DFT results

Q: What does GGA-PBEsol give for SnGe6Si in P3m1?
A: The enthalpy of formation is 0.06 eV per atom.

Task: estimate the MS2 result for PbHgS2 in P3m1 (remark: doubtful: it includes the strain energy of another functional's geometry).
Answer: enthalpy of formation -0.19 eV per atom

Q: What does GGA-PBEsol give for V4NbC4 in I4/m?
A: The enthalpy of formation is -0.58 eV per atom.

Task: estimate the AM05 result for Al6TeSe5 in C2/m (remark: doubtful: it includes the strain energy of another functional's geometry).
Answer: enthalpy of formation -0.34 eV per atom

Task: estimate the r2SCAN+rVV10 result for LaZr2Ni in P4/mmm.
Answer: enthalpy of formation -0.03 eV per atom

Task: estimate the HSE06 hybrid DFT result for tin sesquisulfide in P-3m1 (remark: doubtful: it includes the strain energy of another functional's geometry).
Answer: enthalpy of formation -0.30 eV per atom
Measurements on Sn2S3 (Pnma) find a formation enthalpy of -263.59 kJ/mol (298 K).

Q: What does PET-MAD-S 1.6+D3(BJ) (machine-learned potential) give for CsAgSeF6 in P312?
A: The enthalpy of formation is -1.91 eV per atom.

Task: estimate the MS1 result for Pd4CuIn3 in P4/mmm (remark: doubtful: it includes the strain energy of another functional's geometry).
Answer: enthalpy of formation -0.45 eV per atom

Task: estimate the MACE-MPA-0 (machine-learned potential) result for Pt4Ni6LiAu in I4/mmm.
Answer: enthalpy of formation -0.09 eV per atom

Q: What does TM give for Li2MgCl4 in Cmmm?
A: The enthalpy of formation is -1.98 eV per atom.

Q: What does GAM give for Ti3NbPdPt in I4/mmm?
A: The enthalpy of formation is -0.36 eV per atom.

Task: estimate the rSCAN result for Ti2Nb2CN3 in Imm2 (remark: doubtful: it includes the strain energy of another functional's geometry).
Answer: enthalpy of formation -1.37 eV per atom